{"formula": "CuAu-ordered Ga2AsP", "sg": "P-4m2", "case": "at 300 K", "xc": "r²SCAN", "cubic anharmonic force as a percentage of the harmonic force at classical thermal displacements": 16, "Γ_4ph as a percentage of Γ_total for heat-carrying phonons": 8, "100 × κC/(κP + κC)": 0.00}
{"formula": "CaBi₂ZrO₆", "sg": "R3", "xc": "r²SCAN", "high-frequency dielectric constant": 5.07, "ε_ion": 26.4, "real part of the refractive index": 2.25, "Δn": 0.067, "R (below Eg)": 0.148, "electronic contribution to the polarizability [Å³ per formula unit]": 20.8}
{"formula": "SrCa₂BN₃", "sg": "P4/mmm", "xc": "r²SCAN", "highest longitudinal-optic (LO) polar mode frequency [cm^-1]": 1758}
{"formula": "Sr₃Ga₂P₄", "sg": "C2/c", "xc": "r²SCAN+SOC", "intrinsic Seebeck coefficient at 900 K with DOS scattering [μV K⁻¹]": 654}
{"formula": "cubic perovskite NdAlO3", "sg": "Pm-3m", "case": "electrons", "xc": "HSE", "Seebeck coefficient at 600 K and a carrier concentration of 1e+18 cm⁻³ [μV K⁻¹]": -528, "Seebeck coefficient at 600 K and a carrier concentration of 1e+19 cm⁻³ [μV K⁻¹]": -331, "Seebeck coefficient at 600 K and a carrier concentration of 1e+20 cm⁻³ [μV K⁻¹]": -150}
{"formula": "Ta₂Co₂AlSb", "sg": "I4̄2d", "xc": "r²SCAN", "remark": "signs depend on the cell's orientation", "e14 coefficient [C m⁻²]": 0.68, "e36 coefficient [C m⁻²]": 0.67}
{"formula": "DyWB₄", "sg": "Pbam", "case": "at T = 300 K", "xc": "r²SCAN", "median phonon MFP for thermal transport [nm]": 250, "median vg (heat carriers) [km s⁻¹]": 3.9, "median lifetime of heat-carrying phonons [ps]": 64}
{"formula": "Be₄TeO₇", "sg": "F4̄3m", "case": "n-type carriers", "xc": "HSE06+SOC", "peak thermoelectric power factor per relaxation time at 300 K [×10¹⁰ W/(m K² s)]": 2.4, "peak thermoelectric power factor per relaxation time at 600 K [×10¹⁰ W/(m K² s)]": 6.7, "peak thermoelectric power factor per relaxation time at 900 K [×10¹⁰ W/(m K² s)]": 12}
{"formula": "Ba₃Fe₂NbO₉", "sg": "P3̄m1", "case": "at T = 300 K", "xc": "r²SCAN+U", "median phonon MFP for thermal transport [nm]": 13, "median vg (heat carriers) [km s⁻¹]": 3.2, "median lifetime of heat-carrying phonons [ps]": 4.3}
{"formula": "discandium trisulfide (Sc₂S₃)", "sg": "C2/m", "xc": "r²SCAN+SOC", "600 K conductivity-to-relaxation-time ratio (undoped) [×10¹⁸ per Ω m s]": 2.5e-05, "900 K conductivity-to-relaxation-time ratio (undoped) [×10¹⁸ per Ω m s]": 0.0034}
{"formula": "dirubidium hexafluoromanganate (Rb₂MnF₆)", "sg": "Fm3̄m", "xc": "r²SCAN+U", "rubidium phonon band centre [cm^-1]": 79, "manganese phonon band centre [cm^-1]": 384, "fluorine phonon band centre [cm^-1]": 301}
{"formula": "FeSb₂Se₄", "sg": "C2/m", "xc": "r²SCAN+rVV10", "percent change in lattice parameter a per 1% change in volume": 0.20, "per cent change in b-axis length for a unit-cell volume change of 1 per cent": 0.10, "percentage change in lattice constant c for a volume change of 1%": 0.63}